Computed values

[rev-vdW-DF2] tetragonal CdSn2Se2S (I4/mmm, No. 139): average volume per atom = 25 Å³/atom
[SevenNet-l3i5 (machine-learned potential)] triclinic Ta2V2C3 (P-1, No. 2): average volume per atom = 11 Å³/atom
[r²SCAN] hexagonal Nb4AgSnC2 (P-6m2, No. 187): average volume per atom = 16 Å³/atom
[GGA-PBEsol] monoclinic Cu2ZnGeTe4 (C2, No. 5): average volume per atom = 27 Å³/atom
[PET-OMat-S (machine-learned potential)] Ir10CoAu (C2/m): average volume per atom = 15 Å³/atom
[Stillinger-Weber (force field)] orthorhombic CdZn2STe2 (Imm2, No. 44): average volume per atom = 27 Å³/atom
[HSE] orthorhombic Mg2La4HgSn (Pmmm, No. 47): average volume per atom = 31 Å³/atom
[PET-OMat-S+D3(BJ) (machine-learned potential)] orthorhombic K2VCl3F (Immm, No. 71) (remark: not the ground state): average volume per atom = 24 Å³/atom
[r²SCAN] Cs4CuAgAs2 (C2/m): average volume per atom = 36 Å³/atom
[GGA-PBEsol] Zn2In2O5 (R3m): average volume per atom = 13 Å³/atom
[HSE] rhombohedral ordered PbS0.2Te0.8 (R-3m, No. 166): average volume per atom = 33 Å³/atom
[r²SCAN] tetragonal Y4HfN5 (I4/m, No. 87): average volume per atom = 14 Å³/atom
[r²SCAN] orthorhombic W2B2C (Imm2, No. 44): average volume per atom = 10 Å³/atom
[DFT-LDA] CsRbOsO4 (I-4): average volume per atom = 24 Å³/atom
[r2SCAN+rVV10] orthorhombic Pd3Sb2 (Ibam, No. 72): average volume per atom = 19 Å³/atom
[r²SCAN] KNi2Te2 (Fmmm): average volume per atom = 24 Å³/atom
[SevenNet-l3i5 (machine-learned potential)] BaSn2O3 (Imma) (remark: doubtful: it relaxed to a cell whose proportions differ from the given one's by over 8%): average volume per atom = 23 Å³/atom
[MACE-MPA-0 (machine-learned potential)] orthorhombic K2Pd3Te4 (Fmmm, No. 69): average volume per atom = 31 Å³/atom
[r²SCAN] monoclinic TiVO4 (P2_1/m, No. 11): average volume per atom = 16 Å³/atom
[GGA-PBEsol] tetragonal Hf4TiMoSi4 (P4/m, No. 83): average volume per atom = 17 Å³/atom
[r²SCAN] monoclinic Fe2PtNi4 (Cm, No. 8): average volume per atom = 12 Å³/atom
[r²SCAN] tetragonal LiRh4ZnGa2 (P4/mmm, No. 123): average volume per atom = 13 Å³/atom
[GGA-PBEsol] orthorhombic La3Rh2In2Ga (Amm2, No. 38): average volume per atom = 24 Å³/atom
[HSE] monoclinic Cs3KAg2As2 (Pm, No. 6): average volume per atom = 36 Å³/atom
[PET-OMat-S (machine-learned potential)] monoclinic Co3Ga2Sn2 (C2/m, No. 12): average volume per atom = 15 Å³/atom
[MACE-MPA-0 (machine-learned potential)] Fe6Ge2P (P-62m): average volume per atom = 12 Å³/atom
[rev-vdW-DF2] monoclinic Sn4PtS5Se5 (Cm, No. 8): average volume per atom = 24 Å³/atom
[GGA-PBEsol] triclinic Fe2Co4NiPd3 (P1, No. 1): average volume per atom = 12 Å³/atom
[GGA-PBEsol] tetragonal CuAsO4 (I4_1md, No. 109): average volume per atom = 10 Å³/atom
[r²SCAN] monoclinic Cu4Zn2Sn2Se3STe4 (Cm, No. 8): average volume per atom = 25 Å³/atom
[r²SCAN] tetragonal CaYRh2 (P4/mmm, No. 123): average volume per atom = 20 Å³/atom
[HSE] monoclinic SrCaSn2Te4 (P2/m, No. 10): average volume per atom = 34 Å³/atom